HSE06 predicts that Ga-site W with added H close to the a-SiO2/a-InGaZnO4 interface (2.7 Å from interface 1 on the amorphous InGaZnO4 side) (remark: one site in one model; one charge is only metastable; the glass itself may hold the carrier; the passivant doesn't stay bonded at the defect; includes a wider rearrangement of the stack; an unsure charge correction; its depth differs with its charge; not checked against measurements) has a transition level above valence band of amorphous InGaZnO4 (+4/+1) of 3.09 eV.